compound, space group, system, theory, result
B7N3P3As, Imm2, -, PET-OMAD-S (machine-learned potential), Hill shear modulus 178.4 GPa; E_Hill 419.3 GPa; Poisson's ratio from the Hill-averaged bulk and shear moduli 0.175; Vickers hardness (empirical model) 26.93 GPa; polycrystalline longitudinal elastic wave velocity vl 11.11 km s⁻¹; vt (polycrystal) 6.970 km s⁻¹
GeZrO3, R3m, -, PBEsol, Hill shear modulus 40.66 GPa; E_Hill 109.2 GPa; elastic constant C11 234.1 GPa; elastic constant C12 141.1 GPa; elastic constant C13 78.19 GPa
GaIn4N2As3, Cm, -, PET-OMAD-S (machine-learned potential), Hill shear modulus 29.62 GPa; E_Hill 77.80 GPa; Poisson's ratio from the Hill-averaged bulk and shear moduli 0.313; Vickers hardness (empirical model) 4.473 GPa; polycrystalline longitudinal elastic wave velocity vl 4.192 km s⁻¹; vt (polycrystal) 2.187 km s⁻¹
SnMg3Se2Te2, R3m, -, PET-MAD-S 1.6 (machine-learned potential), Hill shear modulus 30.32 GPa; E_Hill 76.22 GPa; elastic constant C11 90.05 GPa; elastic constant C12 33.52 GPa; elastic constant C13 32.62 GPa; elastic constant C33 92.86 GPa
AlGaBAs3, Cm, cell parameters taken from GaAlBP3, r2SCAN, Hill shear modulus 65.12 GPa; E_Hill 170.4 GPa; Poisson's ratio from the Hill-averaged bulk and shear moduli 0.308; polycrystalline longitudinal elastic wave velocity vl 6.627 km s⁻¹; vt (polycrystal) 3.488 km s⁻¹
V5Fe, Cmmm, -, PET-OMat-S (machine-learned potential), Hill shear modulus 45.35 GPa; E_Hill 126.0 GPa; Poisson's ratio from the Hill-averaged bulk and shear moduli 0.390; polycrystalline longitudinal elastic wave velocity vl 6.097 km s⁻¹; vt (polycrystal) 2.594 km s⁻¹; θD^el 373.7 K
ordered LiCdP0.5Sb0.5, R3m, -, r2SCAN, Hill shear modulus 30.40 GPa; E_Hill 75.66 GPa; elastic constant C11 88.93 GPa; elastic constant C12 30.83 GPa; elastic constant C13 26.14 GPa; elastic constant C33 100.4 GPa
AgV7, Im-3m, -, PET-OMAD-S (machine-learned potential), Hill shear modulus 50.24 GPa; E_Hill 137.4 GPa; elastic constant C11 235.9 GPa; elastic constant C12 142.2 GPa; elastic constant C44 52.64 GPa; Poisson's ratio from the Hill-averaged bulk and shear moduli 0.368
HgZn2S2Te, I-4m2, -, PET-OMat-S (machine-learned potential), Hill shear modulus 22.22 GPa; E_Hill 58.29 GPa; elastic constant C11 89.21 GPa; elastic constant C12 22.81 GPa; elastic constant C13 42.77 GPa; elastic constant C33 69.36 GPa
KBiZr2O6, R3, -, PBEsol, Hill shear modulus 63.68 GPa; E_Hill 160.6 GPa; elastic constant C11 220.6 GPa; elastic constant C12 92.65 GPa; elastic constant C13 59.47 GPa
Ge4Si7C, P3m1, -, PET-MAD-S 1.6 (machine-learned potential), Hill shear modulus 54.95 GPa; E_Hill 136.9 GPa; elastic constant C11 159.1 GPa; elastic constant C12 55.70 GPa; elastic constant C13 43.84 GPa; elastic constant C33 204.0 GPa
Ta2BaK2O7, I4/mmm, -, SevenNet-0 (machine-learned potential), Hill shear modulus 51.21 GPa; E_Hill 130.1 GPa; elastic constant C11 260.6 GPa; elastic constant C12 54.34 GPa; elastic constant C13 43.99 GPa; elastic constant C33 111.9 GPa
Ag3VS3Te, R3m, -, SevenNet-l3i5 (machine-learned potential), Hill shear modulus 6.03 GPa; E_Hill 16.66 GPa; elastic constant C11 37.93 GPa; elastic constant C12 22.95 GPa; elastic constant C13 18.06 GPa; elastic constant C33 24.62 GPa
CaLa2GeO6, R-3, -, MACE-MPA-0 (machine-learned potential), Hill shear modulus 47.66 GPa; E_Hill 125.4 GPa; elastic constant C11 203.9 GPa; elastic constant C12 75.83 GPa; elastic constant C13 63.00 GPa; elastic constant C33 207.0 GPa
Fe4WV5, P4/mmm, -, PET-OMat-S (machine-learned potential), Hill shear modulus 68.99 GPa; E_Hill 185.7 GPa; elastic constant C11 280.6 GPa; elastic constant C12 172.6 GPa; elastic constant C13 149.0 GPa; elastic constant C33 306.9 GPa
ordered Cd0.75Hg0.25S0.5Te0.5, R3m, -, PBEsol, Hill shear modulus 14.45 GPa; E_Hill 39.42 GPa; elastic constant C11 71.97 GPa; elastic constant C12 37.48 GPa; elastic constant C13 34.15 GPa; elastic constant C33 79.56 GPa